Computed values

* alpha-MoNa2O4: DFT (PBE) (remark: doubtful) electron band mass 4.55 m_e
* Ti3ZrO8 in C222, no. 21, -3% uniaxial strain along [001]: DFT (PBEsol) electron band mass 0.65 m_e
* Sc2SnTe4 in R-3m, no. 166, on the lattice of GeSc2Te4: rev-vdW-DF2 (remark: doubtful: the gap is so narrow that the bands may be inverted) electron band mass 0.98 m_e
* ZrHfN2Br2, two-dimensional crystal, +6% uniaxial strain in its plane, at right angles to a shortest lattice vector: DFT-LDA electron band mass 0.63 m_e
* MgAg2SiTe4 in I-4: MS2 (remark: doubtful) electron band mass 0.14 m_e
* MoS2, two-dimensional crystal: GFN1-xTB (tight binding) electron band mass 0.53 m_e
* ZnPdP4 in Pc, no. 7, -3% uniaxial strain along [001]: DFT (PBE) (remark: doubtful: the gap is so narrow that the bands may be inverted) electron band mass 0.29 m_e
* TiSnO3 in Amm2, no. 38, at 5 GPa: DFT (PBE) electron band mass 0.91 m_e
* Zr3SiO8 in P-43m, no. 215, +3.6% uniaxial strain along [110], other dimensions held: DFT (PBEsol) electron band mass 2.60 m_e
* TiSiC2 in P3m1, no. 156: GLLB-SC electron band mass 1.05 m_e
* ZnCdBeTe3 in P3m1, no. 156: DFT (PBE) electron band mass 0.10 m_e
* Hf2CaPbO6 in P4/mmm, no. 123: r2SCAN meta-GGA electron band mass 0.63 m_e